Formula, Space group, Case, Method, Result
tetragonal LiSr2AuO4, "P4/mmm, no. 123", (001) in-plane biaxial strain of -2%, TASK, computed direct band gap 2.220 eV
rhombohedral Sr2TaZrO6, "R-3, no. 148", -, OFR2, ΔE_f -3.19 eV/atom
trigonal Sc3NiZn2, "P-3m1, no. 164", -, r²SCAN, N(E) within ~0.2 eV of E_F 0.646 states/eV per atom
LuPtC2, P4/nmm, -, PET-OMat-S (machine-learned potential), atomic volume 13.0 Å³ per atom
Mg4P2BrCl, I-4, -, PBEsol, atomic volume 25.8 Å³ per atom
tetragonal TaPd7, "I4/mmm, no. 139", (110) in-plane biaxial strain of +3%, rSCAN, N(E) within ~0.2 eV of E_F 0.434 states/eV per atom
monoclinic Sr2RuCoO6, "C2/m, no. 12", -, PBEsol, ΔE_f -1.88 eV/atom
In4BN4Sb, R3m, -, TASK, N(E) within ~0.2 eV of E_F 0.106 states/eV per atom
CrWMo2C2N2, P-3m1, -, MACE-MPA-0 (machine-learned potential), Voigt–Reuss–Hill shear modulus 182.6 GPa; polycrystalline Young's modulus (Hill) 477.7 GPa; C11 638.7 GPa; C12 274.4 GPa; C13 279.5 GPa; C33 812.7 GPa
rhombohedral AgF2H, "R-3m, no. 166", -, HSE06@PBE, computed direct band gap 3.527 eV
tetragonal ZnY2Pd3, "P4/mmm, no. 123", (001) in-plane biaxial strain of +1%, PET-OMat-S (machine-learned potential), energy relative to the unstrained structure 1.177 meV per atom; mean in-plane normal stress in the tension-positive convention 0.974 GPa
monoclinic Ru2Ge3, "C2/c, no. 15", -, PET-OMat-S (machine-learned potential), ΔE_f -0.19 eV/atom